Simulation summary

GaInSeTe, 2D slab, two layers, parallel, Se over Te by PBE+D3(BJ) → interlayer binding energy of the bilayer 0.189 J/m^2
germanium carbide, 2D slab, two layers, turned 180°, C over Ge by rev-vdW-DF2 → valence band maximum below the vacuum level 5.1 eV
Pd2PtMnFe4 (Pmmm, orthorhombic), 2 + 2 superlattice by DFT-PBE (remark: doubtful: it includes the strain energy of another functional's geometry) → formation energy per atom 0.0 eV atom⁻¹
WSTe, 2D slab, two layers, parallel, S over W by DFT-HSE06 (remark: doubtful) → E_vac − E_CBM 2.9 eV
InTlCs2Cl6 (R3m, rhombohedral), 2 + 2 superlattice by HSEsol → calculated bandgap 1.1 eV
SnZrS4 (C2/m, monoclinic) by PBE+D3(BJ) → atomic volume 22 Å³/atom
Al3PSbAs (Pmm2), 1 + 1 superlattice by DFT-PBEsol → formation energy per atom -0.3 eV atom⁻¹
IrAg (P4/mmm, tetragonal), 3 + 3 superlattice by DFT-PBE → formation energy per atom 0.1 eV atom⁻¹
tungsten disulphide, 2D slab, two layers, turned 180°, S over W by PBE+D3(BJ) → calculated bandgap 1.4 eV
CdSnRb2I6 (P4/m, tetragonal) by DFT-PBE → formation energy per atom -1.0 eV atom⁻¹
Mg2PbHgSe4 (P3m1, trigonal), 1 + 1 superlattice by DFT-PBE → hole effective mass (harmonic mean over directions) 0.312 m₀
AlGaSe3 (Cc, monoclinic) by DFT-PBE → calculated bandgap 1.3 eV